## glassy InGaZnO₄, O atom (bonded to 1 In, 1 Ga and 1 Zn; 2.94 Å from the defect) at interstitial H (charge -1; as H on metal; nearest metals In at 1.9 Å, In at 2.0 Å, Zn at 3.3 Å, Zn at 3.3 Å and Ga at 3.3 Å)
LAK on r²SCAN geometries results
remark: such values missed their lab check; a learned potential made the glass; usually not the lowest form at this charge; the sign means little, as η is near 1
¹⁷O quadrupole coupling constant (C_Q): 3.61 MHz